DFT results

rev-vdW-DF2 gives CH2CCH2O* → CH2CCH2* + O* on Co(0001) a d(C–O) at the transition state for the bond being cleaved of 1.89 Å, a modulus of the imaginary harmonic frequency of the transition structure on a rigid slab of 418 1/cm, a net atomic Bader charges summed over the adsorbate in the transition state of -1.22 e and an E_ZPE(TS) − E_ZPE(IS) of -0.07 eV.